First-principles data

Crystal & Symmetry & Method & Atomic volume [Å^3/atom] \\
\hline
Ti3Cr3S & No. 8 & PET-OMat-S (machine-learned potential) & 14.1 \\
Co3RuSi8 & No. 221 & MACE-MPA-0 (machine-learned potential) & 13.5 \\